Computed values

1. monoclinic Ag2BiSbTe4 (#10): r²SCAN+rVV10 states at the Fermi level per eV per atom of its element (Ag 4d) 0.035, states at the Fermi level per eV per atom of its element (Bi 6s) 0.016, states at the Fermi level per eV per atom of its element (Bi 6p) 0.062, states at the Fermi level per eV per atom of its element (Sb 5s) 0.059, states at the Fermi level per eV per atom of its element (Sb 5p) 0.12, states at the Fermi level per eV per atom of its element (Te 5s) 0.005
2. tetragonal CaNbRh (#129): r²SCAN+rVV10 bulk modulus 74 GPa
3. glaserite-type MoO4Tl2: hybrid DFT (HSE06) calculated least direct gap 4.25 eV, calculated band gap with spin-orbit coupling 3.90 eV, calculated least direct gap with spin-orbit coupling 4.08 eV
4. Y2Co2Ge3 (Cmcm): DFT (r2SCAN) electrons per atom (filled shells, Y 4d) 2.3, band centre from the Fermi level (filled shells, Y 4d) -2.71 eV, electrons per atom (filled shells, Co 3d) 7.8, band centre from the Fermi level (filled shells, Co 3d) -2.26 eV, electrons per atom (filled shells, Ge 4s) 1.3, band centre from the Fermi level (filled shells, Ge 4s) -9.23 eV
5. orthorhombic CaN4WZn2 (#31): DFT (r2SCAN) hole mass (along b) 0.84 m_e, hole mass (along a) 2.1 m_e, hole mass (along c) 3.2 m_e
6. orthorhombic B4Fe2Ir3Y2 (#69): DFT (r2SCAN) shear modulus 75.2 GPa, Young's modulus 200 GPa, Poisson ratio 0.33, density 10.2 g/cm³, hydrostatic bulk modulus 197 GPa, universal anisotropy index 1.2
7. rhombohedral Ir2Y4Zn (#166): DFT (r2SCAN) resistivity times mean free path along worst axis 14.6 ×10⁻¹⁶ Ω m²
8. rhombohedral Al4CoIrNi2 (#166): DFT (r2SCAN) interband ε2 (0.5 eV) 65, interband ε2 (0.75 eV) 33, interband ε2 (1 eV) 29, interband ε2 (1.25 eV) 23, interband ε2 (1.5 eV) 16, interband ε2 (2 eV) 13